First-principles data

Co substituting for Ru at the coincidence interface of RuAl(110) with N-terminated TiN(111), substituting on the most open Ru site, one solute atom per 1.64 nm², matched at 13:21 surface cells, rotated by 11.3°, TiN strained by 1.7% and -1.2%
functional: DFT (r2SCAN)
remark: not checked against measurements; an idealized interface, with no sites tried inside the TiN
segregation energy from a substitutional site in bulk RuAl (negative if bound): 0.01 eV

Ni substituted for Ru at the metastable coincidence heterointerface between (110)-oriented RuAl and O-terminated (0001)-oriented α-quartz SiO2, substitutional solute on the Ru sublattice at 0.6 Å from the interfacial plane, 1.26 nm² per solute, 10:6 supercell matching, rotation 0°, in-plane strain in SiO2 of 1.1% and -1%
functional: DFT (r2SCAN)
remark: not checked against measurements; an idealized interface, with no sites tried inside the SiO2; the partner has distorted; the clean interface may be only metastable; the host has moments that may be an artifact; the interface was relaxed in a higher electronic state
segregation energy from a substitutional site in bulk RuAl (negative if bound): -0.43 eV

Ti replacing Al at the coincidence heterointerface of RuAl(110) and the Ta-terminated (0001) face of WC-prototype TaN, one impurity atom per 1.51 nm², near-coincidence match of 6:10 surface cells, in-plane rotation 24.7°, misfit accommodated by straining TaN 1.6% and -0.5%
functional: DFT (r2SCAN)
remark: not checked against measurements; an idealized interface, with no sites tried inside the TaN
segregation energy from a substitutional site in bulk RuAl (negative if bound) (most stable site): 0.03 eV

Ni substituting for Al at the Σ9 (221)[1-10] symmetric tilt grain boundary in CsCl-type RuAl, one solute atom per 0.80 nm²
functional: DFT (r2SCAN)
remark: not checked against measurements
segregation energy from a substitutional site in bulk RuAl (negative if bound) (most stable site): -0.20 eV

Ni substituting for Al at the RuAl(110)/Si-terminated 3C-SiC(111) coincidence interface, on the highest-compression Al site, 1 solute per 1.64 nm², 13:20 surface-cell ratio, 16.1° in-plane rotation, SiC under 0.8% and -1.3% strain
functional: DFT (r2SCAN)
remark: not checked against measurements; an idealized interface, with no sites tried inside the SiC
segregation energy from a substitutional site in bulk RuAl (negative if bound): -0.04 eV